Computed values

According to DFT-r2SCAN, TmTa4B10 (No. 65) has an α²F-weighted log-average phonon energy from r2SCAN of 26.1 meV, a clean-limit London penetration depth (r2SCAN) of 41 nm, a clean-limit coherence length (r2SCAN) of 258 nm, a relative width of the superconducting gap distribution on the Fermi surface (r2SCAN functional) of 60 % and a λ⟨ω²⟩ (r2SCAN) of 1092 meV². At the DFT-r2SCAN level, Pd2BeB (No. 38) shows an α²F-weighted log-average phonon energy from r2SCAN of 18.5 meV, a clean-limit London penetration depth (r2SCAN) of 39 nm, a clean-limit coherence length (r2SCAN) of 740 nm, a relative width of the superconducting gap distribution on the Fermi surface (r2SCAN functional) of 86 % and a λ⟨ω²⟩ (r2SCAN) of 426 meV². At the DFT-r2SCAN level, NdZn2Si2 (No. 139) shows an α²F-weighted log-average phonon energy from r2SCAN of 14.6 meV, a clean-limit London penetration depth (r2SCAN) of 43 nm, a clean-limit coherence length (r2SCAN) of 807 nm, a relative width of the superconducting gap distribution on the Fermi surface (r2SCAN functional) of 39 % and a λ⟨ω²⟩ (r2SCAN) of 217 meV². According to DFT-r2SCAN, CsLaNi4P4 (No. 129) has an α²F-weighted log-average phonon energy from r2SCAN of 15.3 meV, a clean-limit London penetration depth (r2SCAN) of 63 nm, a clean-limit coherence length (r2SCAN) of 94 nm, a relative width of the superconducting gap distribution on the Fermi surface (r2SCAN functional) of 121 % and a λ⟨ω²⟩ (r2SCAN) of 291 meV². At the DFT-r2SCAN level, WRhPd (No. 44) shows an α²F-weighted log-average phonon energy from r2SCAN of 16.0 meV, a clean-limit London penetration depth (r2SCAN) of 37 nm, a clean-limit coherence length (r2SCAN) of 932 nm, a relative width of the superconducting gap distribution on the Fermi surface (r2SCAN functional) of 119 % and a λ⟨ω²⟩ (r2SCAN) of 140 meV². According to DFT-r2SCAN, Ti3NbMo2C6 (C2/m) has an α²F-weighted log-average phonon energy from r2SCAN of 26.9 meV, a clean-limit London penetration depth (r2SCAN) of 61 nm, a clean-limit coherence length (r2SCAN) of 24 nm, a relative width of the superconducting gap distribution on the Fermi surface (r2SCAN functional) of 33 %, a λ⟨ω²⟩ (r2SCAN) of 1409 meV² and a clean-limit depairing current density of 110 MA/cm². At the DFT-r2SCAN level, Co3BeSi4 (No. 166) shows an α²F-weighted log-average phonon energy from r2SCAN of 27.0 meV, a clean-limit coherence length (r2SCAN) of 1288 nm and a λ⟨ω²⟩ (r2SCAN) of 433 meV². According to DFT-r2SCAN, Ba4PtTe (No. 166) has an α²F-weighted log-average phonon energy from r2SCAN of 7.0 meV and a twice the first moment of the Eliashberg function α²F(ω) of 11 meV².